Crystal; Symmetry; Case; Theory; Remark; Result; experimental value
ZrIrS4; P2/m; -; r2SCAN+rVV10; -; volume per atom 19.8 Å³ per atom; -
LiBrF₄; P4/nmm; -; r2SCAN+rVV10; -; volume per atom 15.3 Å³ per atom; -
zinc manganese uranium oxide ZnMn₂UO₆; R3; -; r2SCAN+U+rVV10; -; volume per atom 12.0 Å³ per atom; -
Fe-Ir-Pd compound Fe₂IrPd; R-3m; (10-14) surface plane; r2SCAN meta-GGA; -; work function Φ 4.98 eV; -
manganese hafnium oxide MnHfO₃; P6₃cm; -; r2SCAN+U; the magnetic order is undecided; magnetic moment per atom 0.33 μB per atom; -
InNi₃IO₈; P-1; -; r2SCAN+U; -; volume per atom 12.6 Å³ per atom; -
thallium gallium selenide TlGaSe; C2/m; treated as non-magnetic; r2SCAN+rVV10; -; ΔEf -0.36 eV per atom; -
beryllium aluminum oxide Be₂Al₆O₁₁; P-1; -; r2SCAN, at 300 K with vibrations; -; r2SCAN volume at 300 K including vibrational effects 8.40 Å³ per atom; -
calcium nickel tin nitride CaNiSnN₂; P4/nmm; -; r2SCAN meta-GGA; -; ΔEf -0.30 eV per atom; -
In2Ge3Sb2; Pc; -; r2SCAN+rVV10; -; ΔEf -0.04 eV per atom; -
ScGeBO₅; P-1; -; r2SCAN meta-GGA; -; calculated band gap 4.69 eV; -
Ag3NiNbO5; P1; -; r2SCAN+U; -; magnetic moment per atom 0.00 μB per atom; -
cobalt telluride CoTe; P6₃/mmc; -; r2SCAN meta-GGA; -; ΔEf -0.04 eV per atom; formation enthalpy = -37.6 kJ/mol (NiAs type, 298 K)
Cs₇CNCl₆; P1; -; r2SCAN meta-GGA; -; "G 8 GPa; tensile modulus 21 GPa"; -
MnCu4C2S2; P1; -; r2SCAN+rVV10; -; "calculated density 5.13 g/cm³; energy above the lowest-energy combination of other phases 73 meV atom⁻¹; D(EF) 0.08 per eV per atom"; -
Nb-Fe-Zn compound Nb₃Fe₈Zn; P3m1; -; DFT (PBEsol); -; "largest local moment 1.30 μB; saturation magnetization 0.03 T; modulus of the electron spin polarization P(EF) 8 %; ferromagnetic stabilization energy relative to the lowest competing magnetic order -16 meV per magnetic atom"; -
copper tantalum selenide Cu₂Ta₂Se₅; R-3m; -; r2SCAN+rVV10; -; ΔEf -0.52 eV per atom; -
WOCl3; P-421m; -; r2SCAN+U+rVV10; the magnetic order is undecided; magnetic moment per atom 0.00 μB per atom; -
aluminum hafnium fluoride AlHfF₇; P2₁/c; -; r2SCAN+rVV10; -; volume per atom 11.3 Å³ per atom; -
YFeC; P42/mmc; (101) surface; r2SCAN meta-GGA; -; specific surface energy 1.72 J m-2; -
lanthanum tantalum niobium nitride LaTa₂NbN₆; C2/m; treated as non-magnetic; r2SCAN meta-GGA; -; calculated smallest direct band-gap energy Eg,dir 0.76 eV; -
Co3Ga; P4/mmm; -; r2SCAN meta-GGA; -; K0 187 GPa; -
K2Na2CdP2; R-3m; -; HSE06, on r2SCAN's cells; -; "pressure derivative of the energy gap calculated with HSE06 100 meV per GPa; HSE06 hydrostatic gap deformation potential ∂Eg/∂ln V -1.96 eV"; -
bismuth nickel aluminum oxide BiNi₂AlO₆; R3; -; r2SCAN+U+rVV10; -; "calculated density 7.15 g/cm³; energy above the lowest-energy combination of other phases 43 meV atom⁻¹"; -